DFT results

Pb2CdS2Se (P-3m1), (10-10) surface, 3.6 Å film / DFT (LDA) / electron affinity 4.25 eV
Ba2ZrSnO6 (P4/mmm, No. 123), indium replacing barium, dopant: In, 25% / DFT (LDA) / length of lattice vector a 5.773 Å / unit cell dimension c 4.146 Å / average distance from the dopant site to its 12 nearest neighbors 2.898 Å / ΔV/V (per-atom volumes) -1.833 %